DFT results

At the ωB97M-V//ωB97X-D3(BJ) level, the gas-phase dissociation SnH2(NMe2)2⁺ → SnH2(NMe2)⁺ + NMe2 (remark: not checked against measurements) shows a 0 K dissociation energy of 1.89 eV.
According to r2SCAN on HSE06 geometries, a V_O-H_i pair in monoclinic zirconia (No. 14) (charge -2, spin 1/2, on the O site with 4 Zr at a mean 2.21 Å, about C1 symmetry, nucleus: Zr with 6 O at 2.11 to 2.29 Å, with the most spin) (remark: hardly checked against measurements for such a metal; the orbital term is left out, and may be large; the isotropic part lacks core polarization; in a test radical the isotropic part was over 25% off the all-electron value) has a ⁹¹Zr anisotropic hyperfine coupling constant b (A∥ = a + 2b) of 6.53 MHz.
According to DD-RSH-CAM + a hydrogenic model with r2SCAN's band mass, the point defect Ti_i in β-gallium oxide (remark: a lower state may be missing; less sure for a partly filled d or f shell; the host's gap may be too wide; this method missed its lab check) has a (2+/+) CTL above the VBM of 5.62 eV, a (2+/+) CTL below the CBM of 0.12 eV, a (+/0) CTL above the VBM of 5.71 eV and a (+/0) CTL below the CBM of 0.03 eV.
According to CCSD(T)//ωB97X-D3(BJ), the gas-phase ion-pair formation e⁻ + TiOF → TiO⁺ + F⁻ + e⁻ (remark: not checked against measurements; some of this molecule's thresholds have a large triples correction) has a 0 K thermochemical limit for the reaction of 9.42 eV.
At the DFT (r2SCAN) level, the asymmetric 43.2° grain boundary (5 -8 4)/(-10 -2 1) (Σ35) in L12 Al3Lu shows a Vxs/A of 0.47 Å, a min. Al-Al interatomic distance, d_min of 2.46 Å, a minimum Al–Lu separation of 2.79 Å and a min. Lu-Lu interatomic distance, d_min of 3.25 Å.
At the r2SCAN+rVV10 level, a full inhibitor layer of benzaldehyde (bound by benzaldehyde → C7H5O* + ½ H2) on bare W(110) (1.48 nm² cell, 2.0 molecules per nm²) shows an average O-W distance in the surface bonds of 2.11 Å, an average C-W distance in the surface bonds of 2.39 Å, a mean charge of a molecule's largest adsorbed fragment from Bader analysis of -2.16 e and a change in cell dipole moment relative to the uninhibited surface, positive with the positive end outward of 0.92 e Å.
At the transition-state theory on r2SCAN+rVV10 level, the reaction MoCl5 → MoCl4* + Cl* at a full inhibitor layer of bis(dimethylamino)dimethylsilane (bound by SiMe2(NMe2)2 → SiC6H17N2* + ½ H2; 1.2 per nm²), less one molecule per cell, on bare Pt(111) (1.67 nm² cell, gas at 10 Pa) (remark: not checked against measurements; with estimated vibrations) shows an Arrhenius activation energy Ea with the adsorbed state as initial state, T = 400 °C of 0.18 eV, a log10 of the frequency factor for reaction of the adsorbed molecule in s⁻¹ at 400 °C of 13.2, a log10 of the rate constant from the adsorbed state in s⁻¹ at 400 °C of 11.9, a decadic logarithm of the reverse reaction rate constant, k in s⁻¹, at 400 °C of 11.3 and a log10(r_fwd / s⁻¹) per site at 400 °C, reverse reaction neglected of 4.1.
According to optB88-vdW//rev-vdW-DF2, the reaction NH2* + O* → NH* + OH* on Co/Si-terminated CoSi2(110) (remark: the same calculation in rev-vdW-DF2 missed its lab check) has a transition-state energy relative to the separately adsorbed reactants of 0.70 eV.
According to DFT (r2SCAN), an In atom (bonded to 5 O; to 6 O without the defect; 3.93 Å from the defect) at interstitial H (charge -1; as H on metal; nearest metals Ga at 1.6 Å, Zn at 1.8 Å, Ga at 2.9 Å, In at 3.0 Å and Ga at 3.2 Å) in am-InGaZnO4 (remark: such values missed their lab check, which had only other elements; a learned potential made the glass; usually not the lowest form at this charge) has a ¹¹⁵In NMR quadrupolar coupling parameter C_Q of -192 MHz and an EFG asymmetry parameter η of 0.77.
At the rev-vdW-DF2//r2SCAN+rVV10 level, the etch step (*Si)2(*SiCl)SiCl + HCl(g) → (*Si)2SiCl2 + *SiHCl (HCl breaking the Si-Si dimer bond; biaxially strained by -2%) on Cl-terminated Si(100)-(2×1) (one Cl per dimer atom) (simulation cell of 1.14 nm²) (remark: not checked against measurements) shows an adsorption energy of the pre-reaction complex (negative if exothermic) of -0.15 eV and an energy of reaction (infinitely separated reactants to product) of 0.18 eV.
At the r2SCAN with HSE06 band edges level, the point defect Fe_Ta in orthorhombic tantalum(V) nitride (4c Wyckoff site, 6 N neighbors, mean distance 2.08 Å) (remark: such peaks were too low in GaN; this method missed its lab check on levels) shows an Eem (radiative e⁻ capture, initial charge -1) of 0.75 eV.
According to transition-state theory on r2SCAN+rVV10, a single Ru adatom on Mo(110) with Zr in a quarter of its top layer (remark: not checked against measurements; the added element's arrangement is assumed) has a jump rate per path along the easiest diffusion direction at 25 °C of 5e-14 s⁻¹, a jump rate per path along the easiest diffusion direction at 100 °C of 7.2e-09 s⁻¹, a jump rate per path along the easiest diffusion direction at 250 °C of 0.0055 s⁻¹ and a jump rate per path along the easiest diffusion direction at 400 °C of 10 s⁻¹.
According to r2SCAN+rVV10 on rescaled rev-vdW-DF2 geometries, one P atom filling a single W vacancy 5.1 Å beneath the Si-terminated (112) facet of tetragonal-phase WSi2 (remark: the same calculation in rev-vdW-DF2 missed its lab check on pure metals) has an E_form(P_W) with respect to PH3(g) − 3/2 H2(g) and solid W of 4.41 eV.
At the transition-state theory on rev-vdW-DF2//r2SCAN+rVV10 level, the reaction Hf(NMe2)4 → Hf(NMe2)3* + NMe2* (Hf(NMe2)4 = tetrakis(dimethylamido)hafnium) at a full inhibitor layer of 1,2,4-triazole (bound by triazole → C2H3N3*; 3.8 per nm²) on bare Ru(0001) (1.57 nm² cell, gas at 10 Pa) (remark: not checked against measurements; an unconfirmed saddle; the inhibitors move aside, over an unknown barrier; the product can fall back, so it assumes a further step that takes 1 s; with estimated vibrations) shows a log10(net TOF / s⁻¹) at 150 °C, without competing reactions of -23.4, a log10(net TOF / s⁻¹) at 250 °C, without competing reactions of -22.8 and a log10(net TOF / s⁻¹) at 350 °C, without competing reactions of -22.3.
At the HSE06 on r2SCAN+rVV10 geometries level, polar orthorhombic (Pca21) Hf0.5Zr0.5O2 with Al on 6.25% of the cation sites and compensating vacancies on 1.56% of the O sites (clamped to the polar phase's (111) plane at 0% biaxial strain, in its own lowest orientation, one quasi-random Hf15Zr15Al2O63 cell) (remark: not checked against measurements) shows a highest occupied level relative to that of the polar Pca2_1 film, aligned at the anions of 0.00 eV and a conduction band minimum relative to that of the polar Pca21 film (aligned at the anions) of 0.00 eV.
At the r2SCAN+rVV10 level, the polar orthorhombic Hf0.5Zr0.5O2 (Pca2_1) (011) surface (polar axis c, with water at a chemical potential of -1.5 eV from a free molecule's energy at 0 K, lowest termination found, mean of both sides, with H⁺ taken off on the polarization's positive face and H⁺ added on its negative one) (remark: this method missed its lab check) shows a surface energy of 1.67 J/m².